{"formula": "InNa3S2", "sg": "Pmmm", "xc": "LDA", "formation energy from the elements [eV atom⁻¹]": -0.68}